DFT results

[r2SCAN+rVV10] CoO8Cl2, substitutional bromine impurity at the chlorine site in a sheet, on 1 of 6 sublattice sites: total spin magnetic moment of the cell = 9 Bohr magnetons, maximum site-projected spin moment = 2.644 Bohr magnetons
[HSE06] orthorhombic NaO [#71], (100)-oriented surface, film thickness 12.5 Å: VBM depth below vacuum = 4.04 eV
[PBEsol] cubic BaZrO3 [Pm-3m], La substituting for Zr, 1 in 8 (remark: doubtful: two programs disagree under PBEsol): ΔE_sub = 4.14 eV
[HSE06] cubic ordered Ba0.75Sr0.25Po [#221]: volume = 44.9 Å³/atom
[HSE12] monoclinic PtCuSr3O6 [#15] (remark: not the ground state): calculated highest occupied to lowest unoccupied eigenvalue gap = 3.902 eV, maximum site-projected spin moment = 0.749 Bohr magnetons
[r2SCAN] SrRu2SiP [I4mm], (100) surface, 6.2 Å film: work function Φ = 3.88 eV
[CAM-B3LYP] trigonal PtZrS3Te [#156] (remark: doubtful): calculated maximum bandgap in the neighbourhood of the Fermi energy = 3.031 eV, calculated highest occupied to lowest unoccupied eigenvalue gap = 3.031 eV
[r2SCAN] CuAl2-type Fe2B, substitutional germanium impurity at the iron site, on 1 of 16 sublattice sites: unit-cell edge length a = 5.114 Å, unit-cell parameter c = 4.222 Å, ⟨d_NN⟩ (dopant site, 15-fold coordination) = 2.541 Å, change in average atomic volume = 0.600 %
[r2SCAN] cubic RuNb3 [#225], substitutional molybdenum impurity at the niobium site (next to 8 Nb), on 1 of 24 sublattice sites: ΔE_sub = -0.22 eV
[HSE12] monoclinic Ga2ZnSr2 [#12], (010)-oriented surface, film thickness 7.1 Å: electronic density of states near the Fermi level (within about 0.2 eV) = 0.450 states/eV per atom
[r2SCAN] tetragonal MgC2 [#136], substitutional selenium impurity at the magnesium site, on 1 of 16 sublattice sites: ΔE_sub = 5.29 eV
[optB88-vdW] A15 AuTa3, substitutional ruthenium impurity at the gold site, on 1 of 8 sublattice sites (remark: doubtful: it includes the strain energy of another functional's geometry): ΔE_sub = -1.02 eV